DFT results

r²SCAN+rVV10 gives Ti2CuAl3 intermetallic (P3m1, trigonal) (remark: doubtful: it includes the strain energy of another functional's geometry) an energy of formation of -0.2 eV per atom.
r²SCAN+SOC gives CNb6P2 (C2/m, monoclinic) a density of states within about 0.2 eV of the Fermi level of 0.428 states/eV per atom.
DFT-HSE06 predicts that a neutral missing Cl atom in Cl2F2Tc (Cmmm, orthorhombic) (30-site supercell, all Δμ = 0 relative to the elemental phases) (remark: doubtful: it includes the strain energy of another functional's geometry) has a defect formation energy of 2.0 eV.
DFT-HSE06 gives Cl2FRb (P4/mmm, tetragonal) a calculated smallest direct gap of 4.221 eV.
r²SCAN+D3(BJ) predicts that a neutral missing Sb atom in O4SbV (I4_1md, tetragonal) (24-site supercell, all Δμ = 0 relative to the elemental phases) has a defect formation energy of 4.3 eV.
DFT-r2SCAN gives Pb substituting for Al in HfPdAgAl (F-43m) (1 in 8) a density of states within about 0.4 eV of the Fermi level of 0.345 states/eV per atom.
DFT-PBEsol gives Au7Cd2Ag intermetallic (Cm, monoclinic) an energy of formation of -0.1 eV per atom.
PBEsol+SOC predicts that Al-site Mn in B2 AlCo (Pm-3m, cubic) (substitution level 1/16) has a density of states within about 0.4 eV of the Fermi level of 0.498 states/eV per atom, a net spin moment of the cell of 4.946 μB, a largest spin moment on one atom of 3.096 μB and a largest orbital moment on one atom, in size of 0.017 μB.
DFT-r2SCAN gives MgTiZn intermetallic (P4/nmm, tetragonal) a volume of 17 Å³ per atom.
rMS-RPBEl gives Bi2Hg13Se9Te6 (Cm, monoclinic) (middle impurity pair) (remark: doubtful: it includes the strain energy of another functional's geometry) an interaction energy of the pair (negative for attraction) of 0.214 eV.
DFT-PBEsol gives the (1 1 0) surface plane of Fe2CoPt2Ni intermetallic (P4mm, tetragonal) (t_film = 7.5 Å) a work function of 5.0 eV.
DFT-r2SCAN gives the (100) surface of CdC4N2H4Cl2 (C2/m) (11.5 Å film) an electron affinity of 4.0 eV.
PET-OMat-S (machine-learned potential) predicts that Br-site Se (next to 1 Ca and 2 Pb) in a sheet of calcium lead bromide (Ca2PbBr6) (substitution level 1/18) has a substitution energy of 1.9 eV.
DFT-HSE06 predicts that YCu4Ga6 intermetallic (P-6m2, hexagonal) has a bulk modulus of 92 GPa.
DFT-r2SCAN predicts that the (1 1 0) surface plane of Hf2MnRh intermetallic (Fm-3m, cubic) (t_film = 6.7 Å) has a calculated band gap of 0.0 eV.
WC predicts that Zn-site Cu (site 3 of 4) in ordered Cd0.5Zn0.5S0.875Se0.125 (P3m1, trigonal) (substitution level 1/12) (remark: doubtful: the moment doesn't fit the electron count, so bands are partly filled on this k-mesh) has a net spin moment of the cell of 0.750 μB and a largest spin moment on one atom of 0.240 μB.
r²SCAN+rVV10 predicts that a neutral missing O atom (3-fold site) in iron copper bismuth oxide (FeCuBi2O6) (R3, rhombohedral) (periodic cell with 40 atoms) (remark: not the ground state; doubtful) has a calculated gap between filled and empty levels of 0.000 eV.
DFT-PBEsol predicts that a GeHgSe(1 1 0) slab (Pmn2_1, orthorhombic) (t_film = 6.6 Å) has a mean distance to the nearest neighbour of 2.603 Å, a distance between the film's outermost nuclei of 4.413 Å and a shortest distance between two atoms of 2.509 Å.
DFT-r2SCAN predicts that Ge-site N (site 2 of 5) in Ge5Si (P2_1, monoclinic) (substitution level 1/20) has a substitution energy of 1.5 eV.
DFT-r2SCAN gives Ti-site Re in B11 AuTi (P4/nmm, tetragonal) (substitution level 1/16) a substitution energy of 1.6 eV.
MACE-MPA-0 (machine-learned potential) gives the (1 0 0) surface plane of TaAu5 intermetallic (C2/m, monoclinic) (t_film = 11.9 Å) a surface energy of 0.8 J/m².
DFT-PBEsol predicts that a Cd2HgS2Se(0 1 0) slab (Imm2, orthorhombic) (t_film = 4.2 Å) has a calculated band gap of 1.6 eV.
DFT-PBEsol gives a neutral Kr interstitial in BGaP2 (P-4m2, tetragonal) (32-site supercell, all Δμ = 0 relative to the elemental phases) a defect formation energy of 6.8 eV.
DFT-HSE06 predicts that the (11-20) surface plane of barium gadolinium oxide (BaGdO2) (R-3m, rhombohedral) (t_film = 3.5 Å) (remark: doubtful: it includes the strain energy of another functional's geometry) has a surface energy of 0.5 J/m².
DFT-PBEsol predicts that the (010) surface of Fe3CoNi6 (P21/m) (6.0 Å film) has a density of states within about 0.2 eV of the Fermi level of 1.043 states/eV per atom, a spin polarisation near the Fermi level of -69.79 % and a largest spin moment on one atom of 2.888 μB.
DFT-r2SCAN gives a CuSScSe(1 0 0) slab (C2/m, monoclinic) (t_film = 6.2 Å) an electron affinity of 3.9 eV.
r²SCAN+rVV10 predicts that Heusler Co2GaHf has a density of states within about 0.4 eV of the Fermi level of 0.419 states/eV per atom, a spin polarisation near the Fermi level of 54.45 % and a largest spin moment on one atom of 0.743 μB.
DFT-HSE06 predicts that In7PAs4Sb2 (P1) has a calculated gap between filled and empty levels of 0.100 eV.
DFT-r2SCAN predicts that neutral Se on the Hg site (site 3 of 3) in cadmium mercury zinc selenide (Cd2Hg3ZnSe6) (P3m1, trigonal) (36-site supercell, all Δμ = 0 relative to the elemental phases) has a defect formation energy of 1.7 eV.
r²SCAN+SOC predicts that Rh substituting for Si in Hf2Si (I4/mcm) (1 in 8) has a density of states within about 0.4 eV of the Fermi level of 0.614 states/eV per atom.
DFT-HSE06 gives Mg2Cd3S3Se2 (Imm2) a calculated smallest direct gap of 2.326 eV.
vdW-DF-C09 gives wurtzite-derived CdGeN2 a calculated band gap of 1.1 eV.